Computed values

Q: What does DD-RSH-CAM with spin-orbit coupling give for LaSBr (No. 61)?
A: The calculated excess of the least direct gap over the band gap by DD-RSH-CAM is 0.04 eV.